First-principles data

When the (100) surface of Ba2Mn3As2O2 (I4/mmm) (5.9 Å film) is calculated with DFT (PBEsol) (remark: not the ground state), the work function φ is 2.8 eV.